Simulation summary

* TaVCdBr6 in Cm, monoclinic: r2SCAN+D3(BJ) (remark: doubtful: the cell and its end members may not have kept one structure) energy of mixing from V2CdBr6 and Ta2CdBr6 in the C2/m structure 101.3 meV/atom